Computed values

crystal	space group	system	functional	net magnetization [μ_B/atom]
trigonal RuAgCu$_{2}$(11$\bar{2}$0) surface	P3m1, #156	5.3 Å film	DFT (r2SCAN)	0.10
cubic ScCoPtGa	F$\bar{4}$3m, #216	-	mTASK	0.28